DFT results

At the PBEsol level, Al1 Ga1 Li2 O4 [No. 7] shows a mixing energy relative to LiGaO$_{2}$ and LiAlO$_{2}$ in the Pna21 structure of 2.732 meV atom⁻¹.